Simulation summary

Formula & Symmetry & System & Theory & Surface energy per unit area [J/m^2] \\
\hline
TaSi & Immm & (110) surface & r2SCAN meta-GGA & 2.0 \\
Ge2 O7 Y2 & C2/m & (20$\bar{1}$) surface plane & r2SCAN meta-GGA & 1.1 \\